Computed values

Sn$_{2}$SrCaO$_{6}$ (space group Fm$\bar{3}$m, No. 225)
functional: MACE-MPA-0 (machine-learned potential)
formation energy: -2.28 eV/atom

Sc$_{2}$YN$_{3}$ (space group Immm, No. 71), +1% uniaxial strain along [100]
functional: DFT (PBEsol)
longest distance from Sc to its first shell of neighbours: 2.319 Å
mean transverse strain: -0.193 %

Mo$_{3}$S$_{5}$Te, 2D sheet, +1% biaxial strain in its plane
functional: GFN1-xTB (tight binding)
calculated smallest direct gap: 1.146 eV

AlGa$_{3}$Sb$_{4}$ (space group Pmm2, No. 25), +1.5% uniaxial strain along [010], other dimensions held
functional: mBJ
calculated band gap: 0.90 eV